Calculated properties

Task: estimate the PW91 result for a two-dimensional (2D) nanosheet of ordered Mo0.5W0.5PBr (remark: doubtful: it includes the strain energy of another functional's geometry).
Answer: energy of mixing from MoPBr and WPBr as such sheets -3.695 meV/atom